DFT results

the reaction RuH2* + H* → RuH* + H2* on Al-terminated RuAl(100) was studied in rev-vdW-DF2 (remark: this method missed its lab check; a stray imaginary mode, so a lower structure may lie near; a lower minimum lies just before the saddle; no saddle was found on the path), where its peak energy of the proposed reaction pathway with respect to the separately adsorbed reactants equals 1.20 eV.
AlF* + H* → Al* + HF* on the Ir(111) surface was studied in rev-vdW-DF2 (remark: this method missed its lab check; a lower minimum lies just before the saddle; no saddle was found on the path; the top lies below the separated reactants or products), where its peak energy of the proposed reaction pathway with respect to the separately adsorbed reactants equals 2.35 eV.
the reaction AlCl* + H* → Al* + HCl* on Mo(321) was studied in RPBE//rev-vdW-DF2 (remark: no saddle, and the path may rise further; the top lies below the separated reactants or products), where its peak energy of the proposed reaction pathway with respect to the separately adsorbed reactants equals 2.06 eV.